Computed values

At the r2SCAN level, the (001) Ca1 O7 P2 Pd1 surface in Imma (outermost layer a half layer of Pd, subsurface 2 O, from the bulk band edges) shows an IP of 6.19 eV.
According to HSE06, the (110) facet of LaP3O9 (lanthanum metaphosphate) in C2221 (outermost layer LaO, subsurface 2 O, from the bulk band edges) has an IP of 7.72 eV.
According to r2SCAN+U, the (010) surface of α-VO(TeO3) in P21/c (ending in O over V, Te and O, from the bulk band edges) has an IP of 6.56 eV.
At the HSE06 level, the (11-1) As3 Be2 P1 Sn2 surface in C2 (outermost layer As, subsurface Be, from the bulk band edges) shows an IP of 5.25 eV.
According to r2SCAN, the (010) Ba5 Mo2 N7 surface in P-1 (outermost layer Ba, subsurface N, from the bulk band edges) (remark: The ionisation energy lies outside the usual range, so it may be wrong) has an IP of 1.54 eV.
According to HSE06, the (10-1) surface of Sn4Se3S in Pm (ending in Se over Sn, from the bulk band edges) has an IP of 5.81 eV.
At the HSE06 level, the (100) double perovskite Sr2CoNbO6 surface in Fm-3m (outermost layer Sr2O2, subsurface CoNbO4, from the bulk band edges) shows an IP of 4.85 eV.
According to r2SCAN, the (001) Ga2 O7 Si2 surface in P21/c (outermost layer a half layer of O, subsurface GaO, from the bulk band edges) has an IP of 9.24 eV.
According to r2SCAN, the (105) tetragonal barium peroxide surface in I4/mmm (outermost layer a half layer of BaO2, subsurface BaO2, from the bulk band edges) has an IP of 3.89 eV.
At the HSE06 level, the (10-14) alpha-sodium ferrite surface (outermost layer O, subsurface NaFe, from the bulk band edges) shows an IP of 5.51 eV.
At the r2SCAN level, the (100) barite-type barium selenate surface (outermost layer O, subsurface Ba, from the bulk band edges) shows an IP of 6.24 eV.
According to HSE06, the (110) Ag2 Se2 Sn1 Te1 surface in Cmc21 (outermost layer a half layer of Se, subsurface Ag, from the bulk band edges) has an IP of 5.69 eV.
At the r2SCAN level, the (103) H2 O5 Sr3 V2 surface in Immm (outermost layer a half layer of O, subsurface Sr, from the bulk band edges) shows an IP of 3.15 eV.
At the r2SCAN+U level, the (001) O6 Ti1 V1 Y2 surface in P21/c (outermost layer a half layer of Y2O2, subsurface 2 O, TiV, 2 O, Y2O2 and 2 O, from the bulk band edges) shows an IP of 1.99 eV.
At the r2SCAN level, the (0001) Al1 Fe4 Si2 V1 surface in R-3m (outermost layer a half layer of Fe, subsurface Al, from the bulk band edges) shows an IP of 4.46 eV.
According to HSE06, the (010) Ca1 O5 Te2 surface in P21/c (outermost layer O (out of TeO), subsurface Ca, Te, Te (out of TeO) and O, from the bulk band edges) has an IP of 6.73 eV.